## Al2Fe2Mn in No. 107, (110)-oriented surface
r²SCAN results
work function: 4.67 eV